{"compound": "clean MgO(100) surface", "system": "surface Mg atom (bonded to 5 O, and to Si of the adsorbate; 0.1 Å above the adsorbate-free surface's top heavy atom) beside the adsorbed product of the step Si2Cl6 → SiCl3* + SiCl3* (SiCl3 = trichlorosilyl), coverage 0.71 × 10¹⁴ cm⁻²", "method": "r²SCAN ΔSCF on r²SCAN+rVV10 geometries", "remark": "its lab check passed, but had no case like this; its calibration, in a metal, may not carry over; the product may have lower forms", "core-level Mg 2p3/2 binding energy (from the vacuum level of the adsorbate-free surface, calibrated to one measured line) [eV]": 53.72}
{"compound": "clean TiN(100) surface", "system": "Mg atom (bonded to 6 C, and to N of the surface) of intact adsorbed MgCp2, coverage 0.86 × 10¹⁴ cm⁻²", "method": "r²SCAN ΔSCF on r²SCAN+rVV10 geometries", "remark": "its lab check passed, but had no case like this; partly dissociated, with a bond stretched by over 18%; its calibration, in a metal, may not carry over", "core-level Mg 2p3/2 binding energy (from the Fermi level, calibrated to one measured line) [eV]": 51.62}